{"compound": "AsMn2Nb", "space_group": "Fm-3m, No. 225", "method": "DFT-PBE", "shear modulus G [GPa]": 69, "Young's modulus (Y) [GPa]": 187}
{"compound": "CuO3Rb3", "space_group": "P-62m, No. 189", "method": "DFT (r2SCAN)", "maximum on-site magnetic moment [μ_B]": 0.77, "magnetic polarization J [T]": 0.00, "energy by which FM order is favored over the best competing order [meV per magnetic atom]": -4.9}
{"compound": "AlCaF6Rb", "space_group": "F-43m, No. 216", "method": "r²SCAN0", "total magnetic moment per atom [μB per atom]": 0.00}
{"compound": "TlCdI3", "space_group": "Pnma", "method": "DFT (r2SCAN)", "bulk modulus B [GPa]": 16}